Simulation summary

[the Boltzmann equation for a metal (r2SCAN, scaled by Ziman's formula, with PBEsol's spin-orbit correction)] TiTa4W3 (Pmmm, No. 47): r2SCAN Ziman electron-phonon resistivity at 77 K, SOC-corrected where applicable = 2.95 μΩ cm
[the Boltzmann equation for a metal (r2SCAN, scaled by Ziman's formula, with PBEsol's spin-orbit correction)] PtCu7 (Fm-3m): r2SCAN Ziman electron-phonon resistivity at 77 K, SOC-corrected where applicable = 0.56 μΩ cm
[the Boltzmann equation for a metal (r2SCAN, scaled by Ziman's formula, with PBEsol's spin-orbit correction)] La4ThSb5 (I4/m, No. 87): r2SCAN Ziman electron-phonon resistivity at 77 K, SOC-corrected where applicable = 5.45 μΩ cm
[the Boltzmann equation for a metal (r2SCAN, scaled by Ziman's formula, with PBEsol's spin-orbit correction)] Y3GeTe2 (Immm, No. 71): r2SCAN Ziman electron-phonon resistivity at 77 K, SOC-corrected where applicable = 4.31 μΩ cm
[the Boltzmann equation for a metal (r2SCAN, scaled by Ziman's formula, with PBEsol's spin-orbit correction)] B1 tantalum carbide: r2SCAN Ziman electron-phonon resistivity at 77 K, SOC-corrected where applicable = 3.33 μΩ cm
[the Boltzmann equation for a metal (r2SCAN, scaled by Ziman's formula, with PBEsol's spin-orbit correction)] Nb3Mo3SnSi (R3): r2SCAN Ziman electron-phonon resistivity at 77 K, SOC-corrected where applicable = 6.68 μΩ cm
[the Boltzmann equation for a metal (r2SCAN, scaled by Ziman's formula, with PBEsol's spin-orbit correction)] HfNb2C2 (Immm, No. 71): r2SCAN Ziman electron-phonon resistivity at 77 K, SOC-corrected where applicable = 1.95 μΩ cm
[the Boltzmann equation for a metal (r2SCAN, scaled by Ziman's formula, with PBEsol's spin-orbit correction)] Li3CdTl2 (P4/mmm, No. 123): r2SCAN Ziman electron-phonon resistivity at 77 K, SOC-corrected where applicable = 4.27 μΩ cm